First-principles data

We ran DFT-PBEsol on PtPdNi2Ge4 [Pm] and found that its minimum first-shell distance around Pt is 2.490 angstrom and its maximum first-shell bond length around platinum is 2.934 angstrom. When PtNiGeSi [Pm] is calculated with DFT-PBE, the minimum first-shell distance around Pt is 2.444 angstrom and the maximum first-shell bond length around platinum is 2.966 angstrom. We ran PBE+D3(BJ) on ZrPt3Se8 [C2/m] and found that its minimum first-shell distance around Pt is 2.496 angstrom and its maximum first-shell bond length around platinum is 2.600 angstrom. We ran DFT-PBE on RuPtGeSi [P2_1] and found that its minimum first-shell distance around Pt is 2.512 angstrom and its maximum first-shell bond length around platinum is 3.078 angstrom.